transition-state theory on r2SCAN+rVV10 run on amorphous Si3N4 with 4.3 NH2 and 4.3 NH per nm², reaction N-H* + HfCp2Cl2 → N-Hf(C5H5)Cl2* + CpH (HfCp2Cl2 = dichlorobis(cyclopentadienyl)hafnium), 1.16 nm² cell, gas at 10 Pa (remark: this method missed its lab check on sticking probabilities; a higher saddle may lie on the way; its edge-sharing tetrahedra may be unusually reactive; one patch of a glass that a learned potential made; the adsorbed and transition states count from slightly different forms of the surface; the slab has a lower form; with estimated vibrations) finished: log10 of net reaction events per site per second at 150 °C, disregarding competing reactions = -12.4, log10 of net reaction events per site per second at 250 °C, disregarding competing reactions = -10.5, log10 of net reaction events per site per second at 350 °C, disregarding competing reactions = -9.2, log10 of net reaction events per site per second at 450 °C, disregarding competing reactions = -8.2
r2SCAN-D4//ωB97X-D3(BJ) run on gas-phase dissociative ionization e⁻ + Y(EtCp)2 → Y(EtCp) + EtCp⁺ + 2 e⁻ (remark: not checked against measurements; a ground state's spin is unsure) finished: thermodynamic threshold energy at 0 K = 12.11 eV
r2SCAN run on (30-32) symmetric tilt boundary about the [1-210] axis in hexagonal close-packed Ti (remark: r2SCAN puts another bulk phase lower; may depend on the cell's size) finished: largest interstitial void radius, measured to the nearest nucleus = 2.07 angstrom
HSE06-D3(BJ)//r2SCAN+rVV10 with a CCSD(T) cluster correction run on Si(100)-(2×1), with one F on each dimer atom, etch step (*Si)2(*SiF)Si• + CCl4(g) → (*Si)2(*SiF)SiCl + CCl3(g) (the dangling bond taking Cl from CCl4), 1.18 nm² cell (remark: this method missed its lab check on barriers; no saddle was found; semilocal DFT tends to lower or remove radicals' barriers; the barrier from the intact adsorbed state is unknown) finished: overall activation barrier including product desorption (maximum energy increase from any state to a subsequent one) = 0.24 eV
HSE06 (relaxed in HSE06) run on H_O in a-InGaZnO4 (cooling rate 270 K/ps), site-averaged (remark: a learned potential made the glass; not checked against measurements) finished: ΔE_r per H, empty vacancy (charge 0) + H2(g) → filled vacancy (charge +1), Fermi level at the conduction-band minimum, negative = exothermic = -0.35 eV, ΔE_r per H, empty vacancy (charge +2) + H2(g) → filled vacancy (charge +1), Fermi level at the conduction-band minimum, negative = exothermic = -0.62 eV
r2SCAN+rVV10 run on perovskite-phase CdTiO3, stress-free, space group Pna21, pseudocubic axes a ≤ b ≤ c (remark: not checked against measurements; from finite fields, so perhaps 2-3% low) finished: optical dielectric constant along the a axis = 6.27, b-axis optical permittivity = 6.27, optical permittivity ε_∞ along c = 6.08
r2SCAN with HSE06 band edges run on rhombohedral YOF (R-3m), Hf on Y's site, with the pure elements as reservoirs (remark: not checked against measurements) finished: defect formation energy at mid-gap = 0.54 eV, stable charge state q at midgap E_F = 1 e
r2SCAN with HSE06 band edges run on ordered inverse spinel SnZn2O4 (P4_122), Bi_Sn center (remark: this method missed its lab check) finished: most positive thermodynamically stable charge state = 1 e, lowest stable net charge = -1 e
r2SCAN+rVV10//rev-vdW-DF2 run on γ-TiAl(110) (Al termination) with a CH3C adlayer, slab cell with a surface area of 1.37 nm² (remark: not checked against measurements; the surface itself rearranges; the slab's lower magnetic state isn't used) finished: adsorbate formation energy averaged over the layer, 8.8 nm⁻², with chemical potentials set by CH4(g) and H2(g) = 2.25 eV, adsorbate formation energy averaged over the layer, 9.5 nm⁻², with chemical potentials set by CH4(g) and H2(g) = 2.34 eV
HSE06 run on wurtzite ZnO, H_i-N_O associate, charge +1, spin 1/2, about Cs symmetry, nucleus: O with 4 Zn at 1.91 to 2.00 Å, 3.23 Å from the atom with the most spin, mean of 2 alike finished: oxygen-17 hyperfine interaction tensor eigenvalue closest to zero = 1.47 MHz, principal component of A(¹⁷O) with the second-largest magnitude = 1.60 MHz, oxygen-17 hyperfine interaction tensor eigenvalue farthest from zero = -11.0 MHz, core contribution to the ¹⁷O Fermi contact term = 3.38 MHz
r2SCAN run on RuAl (CsCl prototype), Σ3 (112)[1-10] symmetric tilt grain boundary, Co on Al site, replacing Al at the most compressed boundary site, coverage of one solute atom per 0.87 nm² (remark: not checked against measurements; the host has moments that may be an artifact) finished: E_seg relative to a substitutional site in bulk RuAl (negative if bound) = -0.08 eV
a collision-limit estimate on CCSD(T)//PBE0-D3(BJ) run on gas-phase reaction GeMe3(OiPr) → GeMe3 + OiPr (remark: not checked against measurements) finished: common logarithm of an upper bound on the high-pressure-limit rate constant in s⁻¹ at 200 °C = -25.6, common logarithm of an upper bound on the high-pressure-limit rate constant in s⁻¹ at 300 °C = -17.7, common logarithm of an upper bound on the high-pressure-limit rate constant in s⁻¹ at 400 °C = -12.2
r2SCAN run on glassy Ga2O3, Ga atom (neighbours O at 1.89, 1.93, 1.94 and 1.99 Å; H at 1.62 Å; nearest metal Ga at 2.78 Å; 1.62 Å from the defect) at an O vacancy holding one H (charge 0; as H on metal; the missing O was bonded to 3 Ga; nearest metals Ga at 1.8 Å, Ga at 2.0 Å, Ga at 2.2 Å, Ga at 3.2 Å and Ga at 3.3 Å) (remark: not checked against measurements; a learned potential made the glass; this method's Ga and In couplings were 30 to 70% too small in two measured radicals; the isotropic part lacks core polarization; this form is never the stable one in HSE06) finished: ⁶⁹Ga Fermi-contact hyperfine constant = 450 MHz, smallest-magnitude ⁶⁹Ga A-tensor principal value = 433 MHz, principal value of A(⁶⁹Ga) with the second-largest magnitude = 434 MHz, largest-magnitude ⁶⁹Ga A-tensor principal component = 483 MHz
RPBE ΔSCF on r2SCAN+rVV10 geometries run on clean (111) surface of rhodium, C atom (bonded to H and 2 C, and to Rh of the surface; one of 2 alike) of intact adsorbed thiophene, 1.01 nm⁻² coverage (remark: not checked against measurements; at best metastable, as a reacted form is lower) finished: core-level C 1s binding-energy shift (relative to C bonded to H and 2 C in gaseous thiophene, after adding the adsorbate-free surface's work function) = -0.87 eV
ωB97M-V/SMD//B3LYP-D4 run on Ga–P bond cleavage in Ga(OH)2(H2O)-PH2 (a cluster model of GaP) by OH⁻ in aqueous solution, hydrolysis in 1 M etchant with 3 extra explicit solvent waters (remark: this method missed its lab check; includes the metal's uptake of water; the metal may hold too few waters) finished: G(reactant complex) − G(separated reactants) at 25 °C = -51.6 kJ/mol, Gibbs energy at 25 °C of transition state 1 (Ga–O formation with Ga–P scission) with respect to the infinitely separated reactants = 37.4 kJ/mol, Gibbs energy of the intermediate relative to the separated reactants (with the bond broken and no new group other than water on the metal, 25 °C) = 21.3 kJ/mol, ΔG_PC relative to isolated reactants (T = 25 °C) = -61.6 kJ/mol
DD-PBE0 on HSE06 geometries run on α-Al2O3 (R-3c), V_Al-Si_Al associate, defect charge -1, electron spin 1/2, point symmetry ~C1 finished: N↑ − N↓ summed over all Al atoms = -0.02 electrons, N↑ − N↓ summed over all O atoms = 1.02 electrons, N↑ − N↓ summed over all Si atoms = 0.00 electrons
a collision-limit estimate on ωB97M-V//PBE0-D3(BJ) run on the gas-phase reaction TeH(SMe) → TeH + SMe (remark: not checked against measurements; spin-orbit coupling is treated only roughly) finished: common logarithm of an upper bound on the high-pressure-limit rate constant in s⁻¹ at 200 °C = -5.0, common logarithm of an upper bound on the high-pressure-limit rate constant in s⁻¹ at 300 °C = -1.2, common logarithm of an upper bound on the high-pressure-limit rate constant in s⁻¹ at 400 °C = 1.4
RPBE on rescaled PBEsol geometries run on cubic AlNi (Pm-3m), step running parallel to [010] on Al-terminated (100) terraces, single-height step on vicinal (501) with 14.3 Å wide terraces, no reconstruction, PBEsol lowest-energy edge at midpoint chemical potentials, minimum coordination number 8 at Al, Al-deficient by 0.5 atoms per repeat unit with respect to the bulk and terraces (remark: such dipoles came out smaller than the few measured ones) finished: step dipole moment per repeat unit (positive when it reduces the work function) = -0.148 D
r2SCAN+rVV10 run on m-ZrO2 (-111) slab in vacuum (P21/c, 6 cation layers), bare, doped with 1 La for Zr and 1 interstitial H per 44 Å² cell, dopants in the second cation layer (remark: not checked against measurements; the k-mesh can miss a band edge) finished: ionization energy of the surface near the dopants = 7.07 eV, ionisation energy of the far face = 6.46 eV, E_vac − E_CBM at the surface near the dopants = 3.55 eV, χ (surface far from the dopants) = 2.94 eV, theoretical band gap E_g (counting any surface states) = 3.52 eV
CCSD(T)//ωB97X-D3(BJ) run on gaseous AsO, name: arsenic monoxide (remark: not checked against measurements) finished: IE_v = 8.26 eV, adiabatic ionization energy = 8.27 eV, EA_vert = 1.10 eV, adiabatic electron affinity = 1.25 eV, vertical photodetachment energy of the anion = 1.27 eV
PBE0-D3(BJ)/SMD//B3LYP-D4 run on splitting by OH⁻ dissolved in water of the Si-Si bond between adjacent SiH2 units of the ring SiH2(SiH2)5 (a cluster standing in for amorphous silicon), 1 M etchant, 3 more waters treated explicitly, associative channel (remark: this method missed its lab check) finished: G(reactant complex) − G(separated reactants) at 25 °C = 30.1 kJ/mol, activation free energy from the separated reactants to the first transition state (Si–O bond formation) at 25 °C = 55.4 kJ/mol, G_rel of the 1st intermediate (adduct, T = 25 °C, referenced to separated reactants) = 33.4 kJ/mol, free energy of the second transition state (Si–Si bond breaking) with respect to the isolated reactants at 25 °C = 55.9 kJ/mol, ΔG of the second intermediate vs. separated reactants (bond broken, new group bound to the center, 25 °C) = 34.1 kJ/mol, free energy of the H-transfer transition state TS3 relative to the isolated reactants at 25 °C = 37.1 kJ/mol
rev-vdW-DF2 run on m-HfO2(-111) surface without adsorbates, band of the antisymmetric C-H stretch of CH3 bonded to N (the lower in wavenumber of 2 such; one mode per cell) at the reacting site after the step SiMe3(NMe2) → SiMe3* + NMe2*, 1.3 nm² per periodic cell (remark: the product may have lower forms) finished: average length of the stretching bonds = 1.108 angstrom
transition-state theory with Eckart tunneling on ωB97M-V//ωB97X-D3(BJ) run on ligand redistribution SiH(CH3)3(g) + Si2H6(g) → SiH2(CH3)2(g) + CH3SiH2SiH3(g) (remark: not checked against measurements) finished: common logarithm of the high-pressure limiting rate coefficient in cm³ molecule⁻¹ s⁻¹ at 100 °C = -55.7, common logarithm of the high-pressure limiting rate coefficient in cm³ molecule⁻¹ s⁻¹ at 200 °C = -47.1, common logarithm of the high-pressure limiting rate coefficient in cm³ molecule⁻¹ s⁻¹ at 300 °C = -41.4, common logarithm of the high-pressure limiting rate coefficient in cm³ molecule⁻¹ s⁻¹ at 400 °C = -37.5
PBEsol ΔSCF on r2SCAN+rVV10 geometries run on low-cristobalite SiO2 (101) facet terminated by single silanols at 4.9/nm², C atom (in C12H16HfN; bonded to H, 2 C and Hf; one of 8 alike) of the adsorbed product of the step O-Hf(MeCp)2(OMe)* + NH3 → O-Hf(MeCp)2(NH2)* + MeOH (earlier: Hf(MeCp)2Me(OMe) binds at O-H and loses Me as CH4), 0.61 nm⁻² coverage (remark: its lab check passed, but had no case like this; the product may have lower forms) finished: C 1s core-electron binding energy (CEBE) from the adsorbate-free substrate's vacuum level on a scale anchored to one measured line = 290.20 eV
rev-vdW-DF2 run on Si-terminated CoSi2(111) surface with one Si atom at 6.1 Å depth replaced by S finished: S z-coordinate relative to the top atoms of the clean slab (positive towards vacuum) = -6.10 angstrom, displacement Δr of S from its nominal lattice site = 0.01 angstrom, closest sulfur–cobalt contact distance = 2.22 angstrom, Bader charge of the sulfur atom = -0.58 e, maximum displacement of the host atoms = 0.10 angstrom
HSE06 run on zincblende Si0.5Ge0.5 (F-43m), Cu_Si center, an ordered alloy, charge -2, spin 1/2, about Cs symmetry, nucleus: Si with 4 Ge at 2.41 Å, 2.41 Å from the atom with the most spin, mean of 2 alike (remark: the isotropic part lacks core polarization) finished: ²⁹Si isotropic hyperfine coupling constant = -14.4 MHz, anisotropic ²⁹Si hyperfine constant b (A∥ = a + 2b) = -3.23 MHz
ωB97X-D3(BJ) run on gaseous AlClBr, name: bromochloroaluminium finished: Hirshfeld partial charge on aluminum = 0.39 e, Hirshfeld partial charge on chlorine = -0.21 e, Hirshfeld partial charge on bromine = -0.18 e, Hirshfeld spin population on the Al atom = 0.77, Hirshfeld spin population on the Cl atom = 0.10, Hirshfeld spin population on the Br atom = 0.13
r2SCAN-D4//ωB97X-D3(BJ) run on gas-phase dissociative ionization e⁻ + InMe3(py) → InMe3⁺ + pyridine + 2 e⁻, py: pyridine (remark: not checked against measurements) finished: thermodynamic threshold energy at 0 K = 8.53 eV
PBEsol run on Co impurity in the coherent twin boundary (Σ3 [1-10](111) symmetric tilt) of FCC Cu, number of solute atoms per unit GB area = 1.51 nm⁻² (remark: the same calculation in r2SCAN missed its lab check; the solute's site lies off the boundary plane) finished: solute segregation energy from its most stable site in bulk Cu to the most favourable segregation site (negative for exothermic segregation) = 0.03 eV
r2SCAN+rVV10 run on the 180° domain wall on (21-30) in wurtzite ZnS, an IDB* with a kink every 2½ cells, whose step moves those kinks, at -4% biaxial strain across the polar axis (remark: not checked against measurements; small changes of the gap are unreliable) finished: theoretical band gap E_g (of a single domain, on the supercell's k-mesh) = 2.67 eV, theoretical band gap E_g (with the walls, on the supercell's k-mesh) = 2.74 eV, valence band maximum relative to that of a single domain = 0.01 eV, ΔE_c relative to a single domain = 0.08 eV
one-shot HSE06 on r2SCAN+rVV10 orbitals and geometries run on m-Hf0.5Zr0.5O2 (111) slab in vacuum (P21/c, 8 cation layers), alternating Hf and Zr planes, in-plane lattice parameters relaxed, as-cut areas used, clean surfaces (remark: not checked against measurements; the k-mesh can miss a band edge) finished: IP (surface with the higher vacuum level) = 7.95 eV, ionization potential (IP) at the face with the lower vacuum level = 7.92 eV, EA (higher-vacuum-level surface) = 2.58 eV, electron affinity χ at the face with the lower vacuum level = 2.54 eV, theoretical band gap E_g (counting any surface states) = 5.37 eV
transition-state theory with Eckart tunneling on CCSD(T)//ωB97X-D3(BJ) run on the gas-phase ligand exchange Ga(CH3)3 + Si2H6 → GaH(CH3)2 + CH3SiH2SiH3 (remark: not checked against measurements; its basis overbinds saddles with such heavy atoms, so the barrier is probably too low) finished: common logarithm of the high-pressure limiting rate coefficient in cm³ molecule⁻¹ s⁻¹ at 100 °C = -30.8, common logarithm of the high-pressure limiting rate coefficient in cm³ molecule⁻¹ s⁻¹ at 200 °C = -27.4, common logarithm of the high-pressure limiting rate coefficient in cm³ molecule⁻¹ s⁻¹ at 300 °C = -25.1, common logarithm of the high-pressure limiting rate coefficient in cm³ molecule⁻¹ s⁻¹ at 400 °C = -23.5